With DFT (LDA), we obtain for CdZnSnPbAs4 in I-4 (remark: doubtful: it includes the strain energy of another functional's geometry) an energy of mixing from CdZnSn2As4 and CdZnPb2As4 in the I-4 structure of 3.083 meV/atom.